DFT results

r2SCAN+rVV10 predicts that monoclinic KSbS2 [Cc, No. 9] has a density of 3.36 g/cm³, an energy above competing phases of 28 meV/atom and a cohesive energy of 3.31 eV/atom. In experiments on KSbS2 (monoclinic, C2/c), the density is 3.26 g/cm³ (X-ray density).
r²SCAN predicts that orthorhombic NiVO3 [Cmcm, No. 63] has a density of 3.88 g/cm³ and a cohesive energy of 5.57 eV/atom.
r2SCAN+rVV10 predicts that TaPO2N2 [Fdd2] has a density of 7.44 g/cm³, an energy above competing phases of -8 meV/atom and a cohesive energy of 6.36 eV/atom.
r²SCAN gives rhombohedral AgCrS2 (silver chromium disulfide) [R-3m, No. 166] a density of 4.78 g/cm³ and a cohesive energy of 3.81 eV/atom.
r²SCAN gives YPO4 [I41/a] a density of 4.70 g/cm³, an energy above competing phases of 67 meV/atom and a cohesive energy of 6.38 eV/atom. Measurements on YPO4 (xenotime, I41/amd) find a density of 4.277 g/cm³ (X-ray cell).
r2SCAN+rVV10 gives CsLaS2 [R3m] a density of 4.30 g/cm³, an energy above competing phases of 35 meV/atom and a cohesive energy of 4.94 eV/atom.
PBE gives tetragonal Tl2RaF4 [I4/mmm, No. 139] a density of 6.63 g/cm³ and a cohesive energy of 4.03 eV/atom.
r²SCAN predicts that Cu2CoMnS4 [I-42m] has a density of 4.23 g/cm³, a cohesive energy of 3.98 eV/atom and a states at Fermi level of 0.447 per eV per atom.
r²SCAN gives cubic Na2Pb3 [P4132, No. 213] a density of 7.73 g/cm³, an energy above competing phases of 65 meV/atom, a cohesive energy of 2.28 eV/atom and a states at Fermi level of 0.29 per eV per atom.
r2SCAN+U+rVV10 gives rhombohedral Ca2Mn2AsCl5 [R-3m, No. 166] a density of 2.96 g/cm³ and an energy above competing phases of -38 meV/atom.
r2SCAN+rVV10 gives LaI2 [P21/m] a density of 5.26 g/cm³ and a cohesive energy of 3.99 eV/atom.
r2SCAN+rVV10 predicts that ferroelectric RDP (rubidium dihydrogen phosphate) has a density of 2.94 g/cm³, an energy above competing phases of -16 meV/atom and a cohesive energy of 4.55 eV/atom. When RbH2PO4 (I-42d) is measured, the density is 2.805 g/cm³ (single crystal).